First-principles data

Q: What does transition-state theory on ωB97M-V//r2SCAN+rVV10 give for the reaction O-HfBr3* + H2S → O-HfBr2(SH)* + HBr (co-reactant's ligand exchange; following O-H* + HfBr4 → O-HfBr3* + HBr; the grafted Hf is bonded to one O and one OH of the surface) on α-cristobalite SiO2(101) with single silanols (one OH per surface Si) at 4.9 per nm² (1.63 nm² cell) (remark: r2SCAN+rVV10 missed its lab check on barriers; the products lie above the transition state)?
A: The log10(rate/s⁻¹) per free site from the gas at 1 Torr, 100 °C is -8.0, the log10(rate/s⁻¹) per free site from the gas at 1 Torr, 200 °C is -6.0, the log10(rate/s⁻¹) per free site from the gas at 1 Torr, 300 °C is -4.7, the log10(rate/s⁻¹) per free site from the gas at 1 Torr, 400 °C is -3.7, the log10 of the rate constant in s⁻¹ from the adsorbed state at 100 °C is -3.5 and the log10 of the rate constant in s⁻¹ from the adsorbed state at 200 °C is -0.3.

Q: What does one-shot HSE06 on r2SCAN+rVV10 orbitals and geometries give for an unsupported (101) nanosheet comprising 8 cationic layers of orthorhombic Pca21-Hf0.5Zr0.5O2 (polar axis c, Hf and Zr in alternate planes, with 4 H2O taken up on each face per 37 Å² cell) (remark: this method missed its lab check; it may have no barrier to the lower form; some molecules are loosely bound and turn easily; sensitive to the arrangement of H; only metastable; the k-mesh can miss a band edge)?
A: The E_vac − E_VBM(bulk) at the positive polar surface is 5.16 eV and the bulk-referenced IP on the negative side of the polarization is 7.40 eV.

Task: estimate the r2SCAN+rVV10 result for Al(iPr)3 adsorbed on hydroxylated α-Al2O3(0001), with 15.3 bridging OH per nm² (coverage 0.73 per nm², intact) (remark: not checked against measurements).
Answer: ΔE_ads (negative means binding) -1.67 eV

Q: What does r2SCAN+rVV10 give for the reaction Al-N + H2O → Al-OH + H-N of one molecule with one Al-N bond in amorphous AlN network (at one 2.04 Å bond picked for a low transition state, with the attacked Al bonded to 4 N, and the leaving N to 4 Al at angles of 87°, 114° and 116° to the bond, with the molecule beside it, before it reacts) (remark: a learned potential made the glass)?
A: The separation between the Al under attack and the departing N is 2.05 Å, the Al–O_mol distance at the attacked Al is 1.93 Å, the d(O_molecule–H_transferred) is 1.00 Å and the leaving N–transferred H separation is 2.65 Å.

Task: estimate the optB88-vdW//rev-vdW-DF2 result for AlCl overlayer on NiAl(110) with both Al and Ni exposed (0.94 nm² cell) (remark: not checked against measurements; a forced packing, past saturation).
Answer: ΔE_ads per adsorbate (mean, 12.8 nm^-2, negative = exothermic) -1.36 eV

Q: What does HSE06 give for Y on the B site in h-BN (space group P63/mmc) (remark: the host's gap may be too narrow)?
A: The ε(0/1+) − Ev is 0.64 eV, the donor ionization energy (0/1+) is 4.87 eV, the acceptor ionization energy (1−/0) is 5.06 eV and the Ec − ε(1−/0) is 0.46 eV.

Q: What does rev-vdW-DF2 on r2SCAN+rVV10 geometries give for lone Ru atom on a substrate-free pristine 1T-PtSe2 single layer (remark: the same calculation in r2SCAN+rVV10 missed its lab check; may not be converged)?
A: The depth of the deepest binding site below the free-atom energy (positive if bound) is 4.54 eV and the transition-state energy for penetration relative to the free atom is -3.12 eV.

Q: What does PBEsol give for ZrIrSi (zirconium iridium silicide) (space group Pnma) (r2SCAN structure, axes b < a < c)?
A: The specific Sharvin conductance, (001) plane is 0.445 ×10¹⁵ S/m², the specific Sharvin conductance, (100) plane is 0.344 ×10¹⁵ S/m², the specific Sharvin conductance, (010) plane is 0.427 ×10¹⁵ S/m², the specific Sharvin conductance, (110) plane is 0.393 ×10¹⁵ S/m², the specific Sharvin conductance, (101) plane is 0.415 ×10¹⁵ S/m² and the specific Sharvin conductance, (011) plane is 0.444 ×10¹⁵ S/m².

Q: What does LAK with a full core hole on r2SCAN geometries give for an O atom (neighbours Zn at 1.91 Å (which has 4 O), In at 2.12 Å (6 O), In at 2.22 Å (6 O), In at 2.51 Å (6 O)) in amorphous multicomponent oxide with In, Ga and Zn cations in a mole ratio of 5:1:6 (defect-free, quenched sample 3, rearranged to a lower form, 1 eV broadening, energy scale calibrated to ZnO's measured peak) (remark: not checked against measurements; a learned potential made the glass)?
A: The O K-edge absorption cross section at the 1st of 4 peaks is 0.97 Mb, the oxygen K-edge photoabsorption cross section at peak 2 of 4 is 0.78 Mb, the peak absorption cross section σ_peak at the oxygen K edge (3rd peak out of 4) is 0.73 Mb and the σ_abs at the 4th of 4 O K-edge maxima is 0.34 Mb.

Q: What does HSE06+rVV10 on r2SCAN+rVV10 geometries give for lone Rh atom on a substrate-free pristine 1T-PtSe2 single layer (remark: not checked against measurements; may not be converged; a trap on the path costs more to leave)?
A: The ΔE‡ for passage through the sheet, relative to the landing site is 1.58 eV.

Q: What does r2SCAN+rVV10 give for initially clean m-ZrO2(-111) with an adsorbed HBr density of 5.3 × 10¹⁴ cm⁻² (1.33 nm² cell) (remark: a rebuilt layer, which a real surface needn't reach; from a provisional projection)?
A: The ⟨ICOHP⟩ of intact O–Zr back bonds, before modification, surface O sites taking up 1 added H is -4.70 eV and the final-state average ICOHP of the unbroken back bonds to Zr of surface O atoms having 1 added H neighbors is -3.29 eV.

Task: estimate the ωB97X-D3(BJ) result for gaseous CoCp (name: (cyclopentadienyl)cobalt).
Answer: stockholder (Hirshfeld) charge on Co 0.28 e, Hirshfeld charge of the cyclopentadienyl ligand -0.28 e, Hirshfeld spin population on the Co atom 1.88 and integrated spin density on the cyclopentadienyl moiety (Hirshfeld partitioning) 0.12

Q: What does r2SCAN+rVV10 give for Zn-doped m-HfO2 (P21/c), 9.38 cat% Zn, with 4.69% compensating O vacancies (stress-free, one quasi-random Hf29Zn3O61 cell)?
A: The ρ is 9.665 g/cm^3 and the effective phonon frequency of the polar modes is 337 cm⁻¹.

Task: estimate the PBEsol result for wurtzite Al0.83Sc0.17N with Lu on 4.17% of the cation sites (stress-free, one quasi-random Al38Sc8Lu2N48 cell) (remark: the same calculation in r2SCAN+rVV10 missed its lab check).
Answer: kt² 14.1 %

Task: estimate the rev-vdW-DF2//r2SCAN+rVV10 result for the reaction OH(surface) + HF(g) → F(surface) + H2O(g) on hydroxylated wurtzite ZnO(0001) with 5.6 bridging OH per nm², after replacing 3.7 OH per nm² by F (1.08 nm² cell) (remark: not checked against measurements; the polar slab has an unscreened field).
Answer: ΔEr averaged over coverage from 0 to this value -0.38 eV and incremental reaction energy, averaged from 1.9 per nm² up to this coverage -0.30 eV

Q: What does r2SCAN ΔSCF on r2SCAN+rVV10 geometries give for a C atom (bonded to 2 H, C and Al; C-C 1.54 Å, C-Al 2.01 Å) of intact adsorbed AlEt3 on hydroxylated monoclinic HfO2(-111) surface (2.3 terminal OH/nm², 2.3 bridging OH/nm²) (coverage 0.76 per nm²) (remark: its lab check passed, but had no case like this; a bond of the surface opens)?
A: The C 1s core-electron binding energy (CEBE) from the adsorbate-free substrate's vacuum level on a scale anchored to one measured line is 288.13 eV.

Q: What does LAK with a full core hole on r2SCAN geometries give for an O atom (neighbours Zn at 1.98 Å (which has 6 O), In at 2.07 Å (6 O), In at 2.11 Å (6 O)) in amorphous In-Ga-Zn oxide (In:Ga:Zn = 5:1:3) (defect-free, quenched sample 1, 1 eV broadening, energy scale calibrated to ZnO's measured peak) (remark: such values missed their lab check; a learned potential made the glass)?
A: The O K-edge absorption threshold (taken at a cross-section of 0.25 Mb) is 531.16 eV, the O K-edge XAS centroid (528–548 eV) is 538.16 eV, the O K-edge XAS peak position (1st of 4 peaks) is 532.9 eV, the O K-edge absorption peak energy (2nd of 4 peaks) is 536.0 eV, the position of the 3rd of 4 oxygen K-edge X-ray absorption peaks is 538.0 eV and the O K-edge NEXAFS peak position (4th of 4) is 541.7 eV.

Task: estimate the r2SCAN+rVV10 result for CH4 adsorbed on Cl-terminated Si(111), with one Cl on each top Si atom (coverage 0.87 per nm², intact).
Answer: minimum non-bonding separation of adsorbate H from surface Cl 3.27 Å and largest C-H bond length change, adsorbed minus free molecule 0.001 Å

Task: estimate the r2SCAN with a full core hole result for an O atom (neighbours Ga at 1.83 Å (which has 4 O), Zn at 1.93 Å (4 O), In at 2.10 Å (5 O)) in amorphous InGaZnO4 quenched at 270 K/ps (defect-free, quenched sample 1, 1 eV broadening, energy scale calibrated to ZnO's measured peak) (remark: such values missed their lab check; a learned potential made the glass).
Answer: O K-edge absorption threshold (taken at a cross-section of 0.25 Mb) 531.95 eV, O K-edge XAS centroid (528–548 eV) 538.39 eV, O K-edge XAS peak position (1st of 2 peaks) 534.8 eV and O K-edge absorption peak energy (2nd of 2 peaks) 538.3 eV

Task: estimate the r2SCAN with semicore states result for an O atom (bonded to 2 Ga and 1 Zn at 1.82 to 2.00 Å) in amorphous multicomponent oxide with In, Ga and Zn cations in a mole ratio of 1:2:1 (defect-free, quenched sample 4) (remark: such values missed their lab check; a learned potential made the glass).
Answer: electric quadrupole coupling constant C_Q of the O-17 nucleus 5.23 MHz

Task: estimate the rev-vdW-DF2 result for solid Os3(C5HF6N2)(CO)10H (C5HF6N2 has SMILES FC(F)(F)c1cc(C(F)(F)F)[n-]n1) (molecular crystal, space group P21/c, 4 formula units per primitive cell) (remark: this method missed its lab check on differences between like compounds; this functional's sublimation energies depend on the pseudopotentials).
Answer: static-lattice sublimation energy 124.0 kJ/mol, estimated sublimation enthalpy ΔH_sub at 298 K (static ΔE_sub − 2RT) 119.1 kJ/mol, crystal dissociation energy into unrelaxed monomers 128.5 kJ/mol and energy of the gas-phase optimised molecule relative to the isolated molecule in its crystal conformation -4.4 kJ/mol

Q: What does r2SCAN give for Ti substituting for Ga at an a-type threading edge dislocation (TED) in GaN (gallium nitride) (space group P63mc) (Burgers vector 1/3⟨11-20⟩, line along [0001], glide plane (1-100), core structure: 5/7 ring, one defect per 10.4 Å of line)?
A: The Ti nearest-neighbour distance at the dislocation core (q = +1) is 1.78 Å, the Löwdin Q(Ti), core site, charge state +1 is 1.28 e, the distance from the dislocation core center to the most stable site, q = +1 is 2.7 Å and the excess Voronoi volume, in the undecorated dislocation core, of the lowest-energy site for defect charge +1 is 4.9 %.

Q: What does PBEsol on r2SCAN+rVV10 geometries give for a metal-ferroelectric-metal stack of (001)-oriented P4mm PbTiO3 and Pt(001) electrodes at zero bias (17 cation planes thick, ending in TiO2, fcc Pt strained to fit the film, abrupt single-domain model, with Nb in place of all the outermost cations at its top interface) (remark: not checked against measurements; a band edge may be pinned at the Fermi level; such voltages were far off in lab checks, mostly with the wrong sign)?
A: The internal bias voltage at zero displacement field (top minus bottom electron barrier height) is -0.14 V.

Task: estimate the r2SCAN+rVV10 on r2SCAN geometries result for interstitially incorporated Bi in amorphous SiO2 (mean over cells' lowest sites) (remark: not checked against measurements; a learned potential made the glass).
Answer: ε(2+/3+) − Ev 0.55 eV, ε(1+/2+) − Ev 1.61 eV, ε(0/1+) − Ev 2.93 eV and acceptor ionization energy (1−/0) 5.40 eV